First-principles data

Within r²SCAN+U, Y2ScVO6 (R3) is found to have a spontaneous polarisation of 67.2 μC/cm² and a switching barrier upper bound of 40.3 meV/atom.
YBiNi2O6 (R3) was studied in r²SCAN+U, where its spontaneous polarisation equals 87.4 μC/cm², its switching barrier upper bound equals 221 meV/atom, its polar well depth upper bound equals 69.7 meV/atom, its ideal switching field upper bound equals 115 MV/cm and its non-polar reference's energy above the crystal equals 69.7 meV/atom.